First-principles data

Crystal  Space group  System  Theory  Theoretical band gap [eV]
hexagonal Cd₂BiBr  P6̄m2, hexagonal  same cell size and shape as Mn₂BiBr  HSEsol  0.00